Computed values

Within DFT (PBEsol), fluorite ThO₂ (+3.6% shear deformation between [001] and [110]) is found to have an energy relative to the unstrained cell of 4.583 meV/atom and a shear stress of 2.843 GPa.